Computed values

Ti4CoNiAl5 in Pm, -3% biaxial strain in the (010) plane, other dimensions held by HISS → density of states N(E) averaged over approximately EF ± 0.4 eV 0.315 states/eV per atom, strain energy per atom 30.79 meV per atom, mean in-plane stress (negative in compression) -11.78 GPa